Computed values

C2H8Cl2N4Te2Zn (P-1) was studied in MACE-MPA-0+D3(BJ) (machine-learned potential), where its bulk modulus equals 13 GPa.